Calculated properties

Within DD-RSH-CAM, Zn substituting for Ta in double perovskite Sr2AlTaO6 (Fm-3m) (1 in 4) is found to have a calculated largest spacing between adjacent energy levels near the Fermi level of 5.212 eV, a calculated highest occupied to lowest unoccupied eigenvalue gap of 0.946 eV and a maximum local spin moment of 0.474 μB.
Within r²SCAN, Al substituting for Si (next to 1 C) in Si6CGe5 (C222) (1 in 12) (remark: doubtful) is found to have a substitution energy of -0.06 eV.
A Co-for-Rh substitution in PtRhV<sub>6</sub> (Pm-3) (substitution level 1/4) was studied in HSE06, where its density of states within about 0.4 eV of the Fermi energy equals 0.742 states/eV per atom.
Within r2SCAN+rVV10, the (10-11) surface of RuPt2Al4 (R-3m) (10.8 Å film) is found to have a WF of 4.50 eV.